First-principles data

Within r2SCAN+D3(BJ)-ATM, a neutral nitrogen-site vacancy (site 2 of 2) in orthorhombic ordered Sc<sub>0.5</sub>In<sub>0.5</sub>N (space group Pmc2<sub>1</sub>, no. 26) (32-atom cell, from the pure elements) (remark: doubtful: it includes the strain energy of another functional's geometry) is found to have an E<sub>form</sub> of 2.77 eV.
Within r2SCAN, a neutral oxygen-site vacancy (site 2 of 4) in orthorhombic Mg<sub>2</sub>ZnO<sub>3</sub> (space group Cmmm, no. 65) (48-atom cell, from the pure elements) is found to have an E<sub>form</sub> of 6.10 eV.
Neutral antisite manganese on the zinc sublattice in cubic ZrMnZn<sub>4</sub> (space group F-43m, no. 216) (24-atom cell, from the pure elements) was studied in PET-OMat-S (machine-learned potential), where its E<sub>form</sub> equals 0.20 eV.
A neutral Pb-on-S antisite (next to 3 Bi and 3 Pb) in Pb2Bi2S3Po2 (space group P-3m1) (36-atom cell, from the pure elements) was studied in r2SCAN+rVV10, where its E<sub>form</sub> equals 3.05 eV.
A neutral chromium-site vacancy in rhombohedral Tl<sub>2</sub>Cr<sub>2</sub>PbO<sub>8</sub> (space group R-3m, no. 166) (26-atom cell, from the pure elements) was studied in r2SCAN (remark: doubtful), where its E<sub>form</sub> equals 11.01 eV.
Within PBEsol, a neutral Si-on-Mg antisite (next to 2 Mg, 8 Rh and 4 Si) in Mg2Rh3Si (space group Cmmm) (36-atom cell, from the pure elements) is found to have an E<sub>form</sub> of -1.14 eV.
Within LDA, a neutral lead-site vacancy (site 3 of 3) in monoclinic Pb<sub>5</sub>HgTe<sub>6</sub> (space group C2/m, no. 12) (36-atom cell, from the pure elements) (remark: doubtful: it includes the strain energy of another functional's geometry) is found to have an E<sub>form</sub> of 1.99 eV.
Within HSE06, a neutral phosphorus-site vacancy in rhombohedral KNa<sub>2</sub>Au<sub>3</sub>P<sub>2</sub> (space group R-3m, no. 166) (32-atom cell, from the pure elements) (remark: doubtful: it includes the strain energy of another functional's geometry) is found to have an E<sub>form</sub> of 2.12 eV.
A neutral Al-on-In antisite in In2GaAl2N5 (space group I-4m2) (50-atom cell, from the pure elements) was studied in BEEF-vdW (remark: doubtful: it includes the strain energy of another functional's geometry), where its E<sub>form</sub> equals -3.50 eV.
Within r2SCAN+rVV10, neutral antisite tungsten on the cobalt sublattice (next to 4 Al, 4 Co and 4 W) in tetragonal TiWCo<sub>3</sub>Al<sub>3</sub> (space group P-4m2, no. 115) (32-atom cell, from the pure elements) (remark: doubtful: it includes the strain energy of another functional's geometry) is found to have an E<sub>form</sub> of 0.31 eV.
Within r2SCAN, neutral antisite nickel on the cobalt sublattice (next to 10 Co and 2 Ni) in tetragonal Co<sub>8</sub>Ni (space group I4/mmm, no. 139) (27-atom cell, Co-rich) is found to have an E<sub>form</sub> of 0.26 eV.
A neutral titanium-site vacancy in rhombohedral Mg<sub>2</sub>Ti<sub>3</sub>AlS<sub>8</sub> (space group R-3m, no. 166) (28-atom cell, from the pure elements) was studied in SevenNet-0 (machine-learned potential), where its E<sub>form</sub> equals 3.11 eV.